DFT results

Q: What does MGGAC give for Ca2Rh3Pd in R-3m (lattice parameters set to Ca2Rh3Ni values)?
A: The density of states N(E) averaged over approximately EF ± 0.2 eV is 0.600 states/eV per atom.

Task: estimate the PBEsol result for cubic zirconium trialuminide (under an applied pressure of 6 GPa).
Answer: density of states N(E) averaged over approximately EF ± 0.2 eV 0.439 states/eV per atom and average Fermi velocity 7.313 10⁵ m/s

Q: What does HSEsol give for ordered K1.5Na0.5N2Br in Cm?
A: The density of states N(E) averaged over approximately EF ± 0.2 eV is 0.299 states/eV per atom.

Q: What does HSE06 give for Sc2AgGa3 in Pmm2 (under an applied pressure of 12 GPa)?
A: The density of states N(E) averaged over approximately EF ± 0.2 eV is 0.399 states/eV per atom.

Q: What does WC give for La6Al2O in Fm-3m?
A: The density of states N(E) averaged over approximately EF ± 0.2 eV is 1.047 states/eV per atom.

Q: What does LDA give for FePdCu2 in P4mm?
A: The density of states N(E) averaged over approximately EF ± 0.2 eV is 0.670 states/eV per atom, the average Fermi velocity is 3.998 10⁵ m/s, the spin polarisation of the electronic states near the Fermi level is -47.42 % and the maximum site-projected spin moment is 2.679 Bohr magnetons.

Q: What does BEEF-vdW give for Pd2PtIn3 in P-3m1?
A: The density of states N(E) averaged over approximately EF ± 0.2 eV is 0.400 states/eV per atom.

Task: estimate the r²SCAN result for PtNiSi4 in R-3m.
Answer: density of states N(E) averaged over approximately EF ± 0.2 eV 0.300 states/eV per atom, isotropic shear modulus μ (Hill approximation) 24.30 GPa, Hill Young's modulus EH 69.42 GPa, single-crystal elastic constant C11 204.6 GPa, single-crystal elastic constant C12 156.8 GPa and single-crystal elastic constant C13 123.8 GPa

Task: estimate the r²SCAN result for BaRuN in P42/mmc.
Answer: density of states N(E) averaged over approximately EF ± 0.2 eV 0.418 states/eV per atom

Q: What does HISS+SOC give for Ga3AlN3As in P3m1?
A: The density of states N(E) averaged over approximately EF ± 0.2 eV is 0.060 states/eV per atom.

Task: estimate the r²SCAN-L result for MgLa2GaN in P4/mmm.
Answer: density of states N(E) averaged over approximately EF ± 0.2 eV 0.352 states/eV per atom

Q: What does HSEsol give for PtAg3 in Pm-3m (uniaxial [111] strain of +1%)?
A: The density of states N(E) averaged over approximately EF ± 0.2 eV is 0.266 states/eV per atom, the average Fermi velocity is 10.41 10⁵ m/s, the elastic strain energy is 0.643 meV/atom and the longitudinal stress in uniaxial tension (+) or compression (−) is 1.458 GPa.